First-principles data

Au1 Pd1 (space group R-3m) (ε_biax = +2.4% in the (0001) plane, all other strains zero) was studied in r²SCAN, where its calculated E_g equals 0.00 eV. Within LDA, VCoNiSi3 (space group R3m) (+3.6% uniaxial strain along [0001]) is found to have a calculated E_g of 0.00 eV. Within HSE06@PBE, ordered Ge0.5Si0.5O2 (space group P2_1) is found to have a calculated E_g of 5.72 eV. InGaSe2 (space group P3m1) (+1.5% uniaxial strain along [11-20]) was studied in LDA (remark: doubtful: the gap is so narrow that the bands may be crossed or inverted), where its calculated E_g equals 0.06 eV. Within PBE, GaAl5N4As2 (space group P3m1) (+1.5% biaxial strain in the (0001) plane) is found to have a calculated E_g of 0.00 eV. titanium orthosilicate (TiSiO4) (space group C2/m) ([010] axis strained by +3%, remaining dimensions unchanged) was studied in PBEsol, where its calculated E_g equals 2.43 eV. C1 Hf1 N2 Zr2 (space group Imm2) (shear strain of +3.6% between the [001] and [100] directions) was studied in PBE, where its calculated E_g equals 0.00 eV. Ta3WMo4N4 (space group P4mm) (-0.75% biaxial strain in the (001) plane) was studied in r²SCAN, where its calculated E_g equals 0.00 eV.